A neutral C interstitial in Co2Pt [I4/mmm] (27-atom cell, Pt-rich) was studied in r²SCAN (remark: doubtful: it includes the strain energy of another functional's geometry), where its defect formation energy equals 1.63 eV. Neutral interstitial nitrogen in Sc₄CN [P2/m] (24-atom cell, from the pure elements) was studied in vdW-DF2 (remark: doubtful: it includes the strain energy of another functional's geometry), where its defect formation energy equals -3.09 eV. Within r²SCAN, a neutral missing cesium atom in CsLiMgS₂ [C2/m] (30-atom cell, from the pure elements) is found to have a defect formation energy of 3.93 eV. A neutral missing selenium atom (site 3 of 3) in Hf₂Sn₂S₅Se₃ [Pm] (24-atom cell, from the pure elements) was studied in optB86b-vdW (remark: doubtful: it includes the strain energy of another functional's geometry), where its defect formation energy equals 3.72 eV.